When W3Ru4B3 (P63mc, no. 186) is calculated with r2SCAN, the shear modulus is 113.6 GPa and the Young's modulus is 306 GPa.
When Tl2Hf(BO3)2 (R-3m, no. 166) is calculated with r²SCAN+rVV10, the shear modulus is 31 GPa and the Young's modulus is 80 GPa.
When LuN (Fm-3m) is calculated with r2SCAN, the shear modulus is 155 GPa and the Young's modulus is 364 GPa.
When ordered Rb0.5Li0.5SbO3 (P63/mcm, no. 193) is calculated with r²SCAN+rVV10, the shear modulus is 29.4 GPa and the Young's modulus is 75.8 GPa.
When ordered Na0.5Li0.5BeN (I4/mcm, no. 140) is calculated with r²SCAN+rVV10, the shear modulus is 42 GPa and the Young's modulus is 111 GPa.
We ran r²SCAN+rVV10 on Na4OI2 (I4/mmm) and found that its shear modulus is 15 GPa and its Young's modulus is 39 GPa.
When Cm2O2(CN2) (P-3m1, no. 164) is calculated with r2SCAN, the shear modulus is 25.4 GPa and the Young's modulus is 71 GPa.
We ran PBE on Nd2FeOs3B4 (C2, no. 5) (no spin) and found that its shear modulus is 60 GPa and its Young's modulus is 162 GPa.
When sodium hydrogen difluoride (Fdd2, no. 43) is calculated with PBE, the shear modulus is 5.7 GPa and the Young's modulus is 16 GPa.
When BaO (Fm-3m) is measured, the shear modulus is 36.7 GPa (rock salt, 280 K, adiabatic, Hill average of single-crystal constants, ultrasonic pulse). When NaCl-type barium monoxide is calculated with r2SCAN, the shear modulus is 37 GPa and the Young's modulus is 96 GPa.
We ran PBE on HfRu2Be3 (P6/mmm) and found that its shear modulus is 55 GPa and its Young's modulus is 148 GPa.
When LiAuF6 (R-3) is calculated with r²SCAN+rVV10, the shear modulus is 22 GPa and the Young's modulus is 54 GPa.
When Mn4NiZnB4 (Pmm2, no. 25) is calculated with r2SCAN, the shear modulus is 141 GPa and the Young's modulus is 337 GPa.
We ran PBE on W2Ni3Si (R-3m) and found that its shear modulus is 144.4 GPa and its Young's modulus is 368 GPa.
We ran r2SCAN on MnTiO4 (I41md, no. 109) and found that its shear modulus is 120 GPa and its Young's modulus is 309 GPa.
We ran r²SCAN+rVV10 on RbScSnO4 (Pmn21, no. 31) and found that its shear modulus is 37.4 GPa and its Young's modulus is 96.4 GPa.
When uranyl metaborate (C2, no. 5) is calculated with r²SCAN+rVV10, the shear modulus is 37.2 GPa and the Young's modulus is 91.2 GPa.
Experimentally, LiH (Fm-3m) has a shear modulus of 35.6 GPa (polycrystal, 298 K, 7Li isotope, ultrasound) and a Young's modulus of 77.6 GPa (polycrystal, 298 K, 7Li isotope, ultrasound). We ran PBE on rock salt lithium hydride and found that its shear modulus is 43 GPa and its Young's modulus is 92 GPa.
When AcIn3 (Pm-3m) is calculated with r2SCAN, the shear modulus is 25.3 GPa and the Young's modulus is 65 GPa.
When BaAuSb (P63/mmc, no. 194) is calculated with r2SCAN, the shear modulus is 30 GPa and the Young's modulus is 74 GPa.
When CuTaS3 (Pnma) is calculated with r2SCAN, the shear modulus is 17 GPa and the Young's modulus is 41 GPa.
When RbCu2AuTe2 (C2/m, no. 12) is calculated with r²SCAN+rVV10, the shear modulus is 17 GPa and the Young's modulus is 44 GPa.
When CsMn4As3 (P4/mmm, no. 123) is calculated with r2SCAN, the shear modulus is 23 GPa and the Young's modulus is 57 GPa.
We ran r²SCAN+U on VClF2 (Cc, no. 9) and found that its shear modulus is 33 GPa and its Young's modulus is 78 GPa.
When GdNiSi (Pnma, no. 62) is calculated with r2SCAN, the shear modulus is 58.5 GPa and the Young's modulus is 149 GPa.
When Ni2Be9B (R3m, no. 160) is calculated with r2SCAN, the shear modulus is 174 GPa and the Young's modulus is 384 GPa.
We ran r2SCAN on marcasite-type manganese diantimonide and found that its shear modulus is 31 GPa and its Young's modulus is 78 GPa.
When Sc2Ti5B8O2 (Immm, no. 71) is calculated with r2SCAN, the shear modulus is 204 GPa and the Young's modulus is 471 GPa.
When La3Ir5Si (P-3m1) is calculated with PBE, the shear modulus is 49 GPa and the Young's modulus is 133 GPa.
We ran PBE on Hf4NiPd (P4/nbm) and found that its shear modulus is 20 GPa and its Young's modulus is 56 GPa.
We ran r2SCAN on Cd2Pt3O8 (C2/m, no. 12) and found that its shear modulus is 44 GPa and its Young's modulus is 119 GPa.
We ran r2SCAN on TlEuS2 (R-3m) and found that its shear modulus is 22 GPa and its Young's modulus is 56 GPa.